{"formula": "monoclinic HfO2", "sg": "P21/c", "case": "As on O's site, on the O site with 3 Hf neighbours at a mean 2.08 Å, net spin 0 μB at charge +1 and 1 μB at charge 0", "xc": "HSE06 + one-dimensional multiphonon theory", "remark": "it has rearranged away from the named sites; one charge is never the lowest (negative U); from an extrapolated curve; near or past the s-wave limit, so it only shows fast capture; depends on where the coupling is taken; such values missed their lab check badly, and real capture can be far faster", "direct NMP electron capture cross section, 300 K, charge state +1 [cm²]": 6.5e-14, "direct NMP electron capture cross section, 150 K, charge state +1 [cm²]": 1.1e-13, "direct NMP electron capture cross section, 450 K, charge state +1 [cm²]": 4.8e-14, "nonradiative electron capture coefficient at 300 K, direct multiphonon emission, for a center initially in charge state +1 [cm³/s]": 6.1e-07, "apparent activation energy for thermally activated electron capture, from σn(T) near 300 K, capture at charge +1 [eV]": -0.02}
{"formula": "4H-silicon carbide", "sg": "P63mc", "case": "point defect W_i, total magnetization (μB): 1 for q = +1, 0 for q = 0", "xc": "DD-r2SCAN + one-dimensional multiphonon theory with HSE06 coupling", "remark": "other routes probably dominate; such values missed their lab check badly, and real capture can be far faster", "direct NMP electron capture cross section, 300 K, charge state +1 [cm²]": 1.2e-19}